First-principles data

Crystal & Space group & System & Method & Remark & Segregation energy at the site closest to the fault plane (negative = bound) [eV] \\
\hline
elemental ruthenium (Ru) & P6$_{3}$/mmc & tungsten on a ruthenium site at an I2-type (0001) stacking fault & r2SCAN & not checked against measurements & -0.086 \\
zirconium (Zr) & P6$_{3}$/mmc & tantalum on a zirconium site at an I2-type (0001) stacking fault & r2SCAN & not checked against measurements & -0.145 \\